Computed values

According to MACE-MPA-0 (machine-learned potential), Ti3PdSi4 [Pm] (remark: without LO-TO splitting) has a top zone-centre optical mode of 369 cm^-1.